We ran r2SCAN ΔSCF on HSE06 geometries on an O atom (bonded to 1 Zn at 1.93 Å, 1 In at 2.08 Å and 1 Hf at 2.13 Å; 1.5 Å into the amorphous InGaZnO4 from the interface) in a stack of amorphous InGaZnO4 with an amorphous HfO2 overlayer (remark: atoms' shifts narrowly missed their lab check; one small model of the interface) and found that its O 1s core-level shift with respect to the mean binding energy in the a-InGaZnO4 interior is -0.93 eV.
When an In atom (neighbours O at 2.10, 2.15, 2.23, 2.32 and 2.50 Å; H at 1.77 Å; nearest metal Zn at 2.78 Å; 1.77 Å from the defect) at an O vacancy holding one H (charge -1; as H on metal; the missing O was bonded to 2 In and 1 Ga; nearest metals Ga at 1.7 Å, In at 1.8 Å, In at 2.2 Å, Ga at 3.3 Å and Zn at 3.5 Å) in InGaZnO4 quenched into the amorphous state at 3 K ps⁻¹ is calculated with r2SCAN (remark: not checked against measurements; a learned potential made the glass; it may ionize in a larger cell; metals trap two of the electrons, and in HSE06 such forms are almost never as stable as charge +1; without the cell's charged background, about 0.2 eV higher per unit of positive charge; with the core hole its sign may differ), the In 1s XPS binding energy shift (initial-state approximation) referenced to the mean of all In sites in the defect-free film is 0.00 eV and the initial-state contribution to the In 1s binding energy shift, referenced to the same atom with no defect present is 0.01 eV.
When polar orthorhombic (Pca21) Hf0.5Zr0.5O2 with La on 12.5% of the cation sites and compensating vacancies on 3.12% of the O sites ((111) film at +2% biaxial strain, one quasi-random Hf14Zr14La4O62 cell) is calculated with r2SCAN+rVV10 (remark: not checked against measurements; the polar phase is strongly distorted), the a-axis lattice parameter is 5.314 Å, the cell length b is 5.162 Å and the cell length c is 5.199 Å.
When the reaction B-N + H2 → B-H + H-N of one molecule with one B-N bond in trigonally bonded (sp²) a-BN (attack on B bonded to 3 N, cleaving one typical 1.44 Å bond to N that links 3 B, at 110° and 119° to that bond) is calculated with r2SCAN+rVV10 (remark: the glass is a bond-switching model), the ΔZPE of the pre-reaction complex (vs. free molecule + bare glass) is 0.08 eV and the ZPE(products) − ZPE(free reactant molecule) − ZPE(empty glass) is 0.31 eV.
We ran PBE0-D3(BJ)//ωB97X-D3(BJ) on gaseous Mo(C4H6)(CO) (name: (butadiene)(carbonyl)molybdenum) (remark: not checked against measurements; a ground state's spin is unsure) and found that its first adiabatic ionization energy is 6.60 eV, its electron affinity (adiabatic) is 0.83 eV and its anion vertical electron detachment energy (VEDE) is 0.84 eV.
When MoCl5_ads + BH2_ads → MoCl4_ads + BH2Cl_ads over Mo(110) is calculated with r2SCAN+rVV10//rev-vdW-DF2 (remark: this method puts whole depositions too far uphill), the energy of reaction with all species adsorbed separately is -0.28 eV.
When the 8-cation-layer rutile (P42/mnm) SnO2(110) slab in vacuum (uncovered surfaces) is calculated with one-shot HSE06 on r2SCAN+rVV10 orbitals and geometries (remark: this method missed its lab check; the k-mesh can miss a band edge), the E_vac − E_VBM(bulk) averaged over both surfaces is 9.15 eV.
When the reaction [C5H8O2]H* + RuO4 → [C5H8O2]ORuO2(OH)* at a full inhibitor layer of pivalic acid (bound by tBuCOOH + NH2* → C5H9O2* + NH3; 3.4 per nm²), less one molecule per cell, on NH2/NH-terminated amorphous Si3N4 (4.3 NH2/nm², 4.3 NH/nm²) (surface cell area 1.16 nm²) is calculated with rev-vdW-DF2//r2SCAN+rVV10 (remark: not checked against measurements; its edge-sharing tetrahedra may be unusually reactive; one patch of a glass that a learned potential made; the slab has a lower form), the ΔE, separated reactants → adsorbed products is -0.96 eV.
When SrTiO3 in the perovskite structure with 3 Y and 3 Al substituting for Sr and Ti, respectively, per 8 f.u. (SQS, no configurational averaging, zero stress, space group: P1, pseudocubic axes: a ≤ b ≤ c) is calculated with LDA (remark: not checked against measurements), the cell length a is 3.772 Å, the unit-cell dimension b is 3.775 Å, the unit-cell dimension c is 3.793 Å, the V/Z is 54.01 Å³, the avg. ∠M–X–M (X = anion linking MX₆ octahedra) is 160.5 degrees and the greatest deviation of any interaxial angle from 90° is 0.1 degrees.
We ran PBEsol ΔSCF on r2SCAN+rVV10 geometries on an O atom (bonded to C and Hf; one of 4 alike) of gaseous tetrakis(tert-butoxo)hafnium (Hf(OtBu)4) (free molecule) (remark: its lab check passed, but lacked some of these elements) and found that its O 1s core-electron binding energy (CEBE) relative to vacuum after calibration to a single measured line is 536.35 eV and its XPS chemical shift of O 1s vs. O bonded to 2 H in H2O(g) is -3.55 eV.
When the reaction PH2* → PH* + H* (decomposition of an adsorbed fragment; the group's H moves to a surface Si atom that is two bonds from its site) at two neighbouring atoms of a step's edge (Si-PH2 and bare Si) on 4H-polytype SiC, (000-1) surface with bilayer steps, remaining dangling bonds terminated by H (2.62 nm² supercell) is calculated with RPBE//r2SCAN+rVV10 (remark: r2SCAN+rVV10 missed its lab check on barriers), the ΔE‡ is 0.39 eV and the barrier for the reverse reaction is 0.58 eV.
We ran HSE06 on r2SCAN geometries on an O atom (bonded to 1 In and 2 Ga at 1.85 to 2.16 Å) in In-Ga-O in the amorphous phase (In:Ga at. ratio 1:5) (defect-free, melt-quenched sample 2) (remark: such values missed their lab check; a learned potential made the glass) and found that its oxygen-17 quadrupolar coupling C_Q is 5.86 MHz.
We ran r2SCAN on an O atom (bonded to 2 In and 2 Ga at 1.89 to 2.47 Å) in In-Ga-O in the amorphous phase (In:Ga at. ratio 2:1) (defect-free, melt-quenched sample 1) (remark: such values missed their lab check; a learned potential made the glass; the sign means little, as η is near 1) and found that its oxygen-17 quadrupolar coupling C_Q is -2.32 MHz and its EFG asymmetry parameter η is 0.96.
We ran PBEsol on wurtzite Al0.83Sc0.17N doped with 16.7% Lu on the cation sites (stress-free, Al32Sc8Lu8N48 SQS supercell, one configuration, monodomain) (remark: not checked against measurements) and found that its piezoelectric coefficient e33 is 2.40 C/m², its piezoelectric coefficient e31 is -0.74 C/m², its piezoelectric coefficient e15 is -0.29 C/m² and its piezoelectric modulus e31,f of a laterally clamped film is -2.27 C/m².
When AlCl3 adsorbed on a full inhibitor layer of butanethiol (bound by BuSH → C4H9S* + ½ H2; 6.1 per nm²) on Cu(111) (clean surface) (lateral cell area 1.48 nm², under 10 Pa of gas) is calculated with transition-state theory on rev-vdW-DF2//r2SCAN+rVV10 (remark: not checked against measurements; with estimated vibrations), the log10 θeq of the intact molecule at 250 °C, neglecting reactions is -9.2.
We ran HSE06 on an N vacancy near the interface of Si3N4 on the polar faces of GaN (depth 5.1 Å in a-Si3N4 from interface 1 with the Ga face (0001) of GaN, site with 3 Si neighbours) (remark: one site in one model; shallow levels aren't counted; includes a wider rearrangement of the stack) and found that its stable charge state at the VBM of GaN is 1 e and its stable defect charge state at EF = EC of GaN is -1 e.
We ran r2SCAN+rVV10 on the reaction H(g) → H(surface) on rearranged form of bare C54-TiSi2(001), after adsorbing 11.5 H per nm² (1.57 nm² supercell) (remark: not checked against measurements; a rebuilt layer, which a real surface needn't reach) and found that its average ΔE of reaction over the coverage range from zero to the present coverage is -2.52 eV.
We ran r2SCAN-D4/SMD//B3LYP-D4 on the aqueous cleavage of the Hf-O bond of Hf(OH)3-OTi(OH)3 (a cluster model of doped or mixed HfO2) by HF2⁻ (3 further explicit waters, etchant at 1 mol/L, an alternative to the lowest path found, a path on which the metal first binds the new group) (remark: this method missed its lab check; the vibrations don't confirm a saddle; the metal has fewer neighbors than in many solids, so may react far more easily than its film; the metal may hold too few waters; ωB97M-V's barriers on metals are below measured ones; forms with a further bridge, which can be much lower, were left out) and found that its ΔG‡ at 25 °C (maximum rise in G from the reactants or any prior minimum) is 79.3 kJ/mol.
We ran LDA on r2SCAN geometries on 1/6[11-2](111) slip in Ir (iridium) (Fm-3m) (2% in-plane biaxial tension (strain)) (remark: not checked against measurements) and found that its unstable stacking fault energy γ_usf with relaxation only normal to the slip plane is 741 mJ/m² and its γ-surface energy at the full slip vector, atoms relaxed only perpendicular to the slip plane is 345 mJ/m².
We ran scalar-relativistic CCSD(T) on an isolated neutral Si–Rb atom pair (lowest-lying state found, measured from the free-atom dissociation limit) (remark: not checked against measurements) and found that its two-body interaction energy at 2.2 Å separation is 1.536 eV, its two-body interaction energy at 2.4 Å separation is 0.124 eV and its two-body interaction energy at 2.6 Å separation is -0.735 eV.
When an isolated neutral Cu–Ir atom pair (lowest unrestricted SCF solution located) is calculated with scalar-relativistic r2SCAN, the net unpaired electron count at an internuclear distance of 1.4 Å is 0.00, the net unpaired electron count at an internuclear distance of 1.5 Å is 0.00, the net unpaired electron count at an internuclear distance of 1.6 Å is 2, the net unpaired electron count at an internuclear distance of 1.8 Å is 2, the net unpaired electron count at an internuclear distance of 2 Å is 2 and the net unpaired electron count at an internuclear distance of 2.2 Å is 2.
When gaseous CF⁻ (triplet, anion of: carbon monofluoride) is calculated with PBE0-D3(BJ)//ωB97X-D3(BJ) (remark: the singlet is spin-contaminated, so the true gap is probably about twice this), the singlet–triplet splitting ΔEST (singlet minus triplet, no ZPE) is 0.33 eV.
We ran r2SCAN-D4//ωB97X-D3(BJ) on the reaction SnCl(NH2)(g) + e⁻ → SnCl⁺(g) + NH2⁻(g) + e⁻ (remark: not checked against measurements) and found that its thermochemical threshold Eth(0 K) is 9.85 eV.
We ran ωB97M-V//ωB97X-D3(BJ) on the dissociation of gaseous CF2Br⁺ into CFBr and F⁺ (remark: not checked against measurements) and found that its energy of dissociation at 0 K is 13.15 eV.